Computed values

La2Ta2O7F2 (space group C2/m) / r²SCAN / root-mean-square displacement of lanthanum atoms along a at 298 K 0.077 Å / rms displacement of La along the b axis at 298 K 0.065 Å / u_rms,∥c(La, 298 K) 0.070 Å / root-mean-square displacement of tantalum atoms along a at 298 K 0.064 Å / rms displacement of Ta along the b axis at 298 K 0.059 Å / u_rms,∥c(Ta, 298 K) 0.060 Å
monoclinic Ti2In2O7 (space group C2/m) / r²SCAN / root-mean-square displacement of indium atoms along a at 298 K 0.070 Å / rms displacement of In along the b axis at 298 K 0.075 Å / u_rms,∥c(In, 298 K) 0.081 Å / root-mean-square displacement of titanium atoms along a at 298 K 0.071 Å / rms displacement of Ti along the b axis at 298 K 0.080 Å / u_rms,∥c(Ti, 298 K) 0.070 Å
triclinic MnMg2AsO6 (space group P1) / r2SCAN+U / root-mean-square displacement of magnesium atoms along a at 298 K 0.067 Å / rms displacement of Mg along the b axis at 298 K 0.067 Å / u_rms,∥c(Mg, 298 K) 0.071 Å / root-mean-square displacement of manganese atoms along a at 298 K 0.055 Å / rms displacement of Mn along the b axis at 298 K 0.058 Å / u_rms,∥c(Mn, 298 K) 0.056 Å
monoclinic CuTm2B4O10 (space group P21/c) / r²SCAN / root-mean-square displacement of thulium atoms along a at 298 K 0.062 Å / rms displacement of Tm along the b axis at 298 K 0.057 Å / u_rms,∥c(Tm, 298 K) 0.054 Å / root-mean-square displacement of copper atoms along a at 298 K 0.058 Å / rms displacement of Cu along the b axis at 298 K 0.082 Å / u_rms,∥c(Cu, 298 K) 0.057 Å
LaYIn2Se4 (space group P2/m) / r2SCAN+rVV10 / root-mean-square displacement of indium atoms along a at 298 K 0.171 Å / rms displacement of In along the b axis at 298 K 0.166 Å / u_rms,∥c(In, 298 K) 0.203 Å / root-mean-square displacement of selenium atoms along a at 298 K 0.109 Å / rms displacement of Se along the b axis at 298 K 0.104 Å / u_rms,∥c(Se, 298 K) 0.113 Å
orthorhombic AgYSrTe2S (space group Cmcm) / r2SCAN+rVV10 / root-mean-square displacement of sulfur atoms along a at 298 K 0.094 Å / rms displacement of S along the b axis at 298 K 0.104 Å / u_rms,∥c(S, 298 K) 0.096 Å
Ti2GeSi3 (space group Pmmn) / r²SCAN / root-mean-square displacement of titanium atoms along a at 298 K 0.058 Å / rms displacement of Ti along the b axis at 298 K 0.059 Å / u_rms,∥c(Ti, 298 K) 0.060 Å / root-mean-square displacement of germanium atoms along a at 298 K 0.063 Å / rms displacement of Ge along the b axis at 298 K 0.059 Å / u_rms,∥c(Ge, 298 K) 0.080 Å
AgCrHfS4 (space group Imma) / r²SCAN / root-mean-square displacement of silver atoms along a at 298 K 0.123 Å / rms displacement of Ag along the b axis at 298 K 0.113 Å / u_rms,∥c(Ag, 298 K) 0.125 Å / root-mean-square displacement of chromium atoms along a at 298 K 0.082 Å / rms displacement of Cr along the b axis at 298 K 0.087 Å / u_rms,∥c(Cr, 298 K) 0.086 Å
Ni2PdF8 (space group C2/m) / r2SCAN+U / root-mean-square displacement of fluorine atoms along a at 298 K 0.109 Å / rms displacement of F along the b axis at 298 K 0.112 Å / u_rms,∥c(F, 298 K) 0.105 Å
tetragonal Ca4P2Te (space group I-42d) / r2SCAN+rVV10 / u_rms,∥c(Ca, 298 K) 0.100 Å / Ca RMS displacement ⊥ c at 298 K 0.107 Å / u_rms,∥c(P, 298 K) 0.089 Å / P RMS displacement ⊥ c at 298 K 0.101 Å / u_rms,∥c(Te, 298 K) 0.094 Å / Te RMS displacement ⊥ c at 298 K 0.092 Å
monoclinic Co2AsO4Cl (space group P21/m) / r2SCAN+U / root-mean-square displacement of oxygen atoms along a at 298 K 0.098 Å / rms displacement of O along the b axis at 298 K 0.101 Å / u_rms,∥c(O, 298 K) 0.099 Å / root-mean-square displacement of chlorine atoms along a at 298 K 0.081 Å / rms displacement of Cl along the b axis at 298 K 0.104 Å / u_rms,∥c(Cl, 298 K) 0.105 Å
monoclinic Ba2Sc2B4O11 (space group C2/c) / r²SCAN / root-mean-square displacement of barium atoms along a at 298 K 0.095 Å / rms displacement of Ba along the b axis at 298 K 0.099 Å / u_rms,∥c(Ba, 298 K) 0.101 Å / root-mean-square displacement of scandium atoms along a at 298 K 0.074 Å / rms displacement of Sc along the b axis at 298 K 0.082 Å / u_rms,∥c(Sc, 298 K) 0.077 Å
marinite Li2FeS2O8 / r2SCAN+U / root-mean-square displacement of lithium atoms along a at 298 K 0.127 Å / rms displacement of Li along the b axis at 298 K 0.112 Å / u_rms,∥c(Li, 298 K) 0.124 Å / root-mean-square displacement of iron atoms along a at 298 K 0.091 Å / rms displacement of Fe along the b axis at 298 K 0.084 Å / u_rms,∥c(Fe, 298 K) 0.093 Å
triclinic Ca2Se3O8 (space group P-1) / r²SCAN / root-mean-square displacement of calcium atoms along a at 298 K 0.093 Å / rms displacement of Ca along the b axis at 298 K 0.105 Å / u_rms,∥c(Ca, 298 K) 0.092 Å / root-mean-square displacement of selenium atoms along a at 298 K 0.101 Å / rms displacement of Se along the b axis at 298 K 0.094 Å / u_rms,∥c(Se, 298 K) 0.112 Å
rhombohedral Mn3LaBa4O12 (space group R-3m) / r2SCAN+U / u_rms,∥c(Ba, 298 K) 0.109 Å / Ba RMS displacement ⊥ c at 298 K 0.090 Å / u_rms,∥c(La, 298 K) 0.067 Å / La RMS displacement ⊥ c at 298 K 0.077 Å / u_rms,∥c(Mn, 298 K) 0.074 Å / Mn RMS displacement ⊥ c at 298 K 0.070 Å
monoclinic BaFe2P4O14 (space group C2/c) / r2SCAN+U / root-mean-square displacement of barium atoms along a at 298 K 0.084 Å / rms displacement of Ba along the b axis at 298 K 0.105 Å / u_rms,∥c(Ba, 298 K) 0.184 Å / root-mean-square displacement of iron atoms along a at 298 K 0.070 Å / rms displacement of Fe along the b axis at 298 K 0.072 Å / u_rms,∥c(Fe, 298 K) 0.074 Å